DFT results

compound & theory & remark & result \\
\hline
I4/m Ga2Te5(100) on P-3m1 CaMg2Sb2(0001) & r²SCAN+rVV10 with HSE06 band edges & - & VBM of Ga$_{2}$Te$_{5}$ relative to CaMg$_{2}$Sb$_{2}$ -1.49 eV; CBM of Ga$_{2}$Te$_{5}$ relative to CaMg$_{2}$Sb$_{2}$ -1.17 eV \\
cubic InSb(110)/orthorhombic PrScO$_{3}$(100) junction & r²SCAN+rVV10 with HSE06 band edges & 4f levels left out & VBM of InSb relative to PrScO$_{3}$ 3.37 eV; CBM of InSb relative to PrScO$_{3}$ -2.61 eV \\
tetragonal AgInS$_{2}$(101)/tetragonal MgGeAs$_{2}$(101) junction, coincidence cell 2 & r²SCAN+rVV10 with HSE06 band edges & this method missed its lab check & VBM of AgInS$_{2}$ relative to MgGeAs$_{2}$ -0.51 eV; CBM of AgInS$_{2}$ relative to MgGeAs$_{2}$ -0.57 eV \\
cubic SiGe(110)/tetragonal InGaP$_{2}$(100) [zincblende (110)] junction & r²SCAN+rVV10 & not checked against measurements & VBM of SiGe relative to InGaP$_{2}$ 0.54 eV; CBM of SiGe relative to InGaP$_{2}$ -0.16 eV \\
tetragonal ZnSnSb$_{2}$(100)/tetragonal InGaSb$_{2}$(001) [zincblende (100)] junction, coincidence cell 3 & r²SCAN+rVV10 with HSE06 band edges & not checked against measurements & VBM of ZnSnSb$_{2}$ relative to InGaSb$_{2}$ 0.02 eV; CBM of ZnSnSb$_{2}$ relative to InGaSb$_{2}$ 0.27 eV \\
Fd-3m Ge(111) on Pnma SrY2O4(001) & r²SCAN+rVV10 with HSE06 band edges & - & VBM of Ge relative to SrY$_{2}$O$_{4}$ 3.10 eV; CBM of Ge relative to SrY$_{2}$O$_{4}$ -1.53 eV \\
rhombohedral YOF(0001)/SiO$_{2}$(101) (I$\bar{4}$2d) junction & r²SCAN+rVV10 with HSE06 band edges & - & VBM of YOF relative to SiO$_{2}$ 1.03 eV; CBM of YOF relative to SiO$_{2}$ -0.14 eV \\
tetragonal AlGaAs$_{2}$(100) [zincblende (110)]/cubic GaP(110) junction & hybrid DFT (HSE06) & not checked against measurements & VBM of AlGaAs$_{2}$ relative to GaP 0.33 eV; CBM of AlGaAs$_{2}$ relative to GaP -0.12 eV \\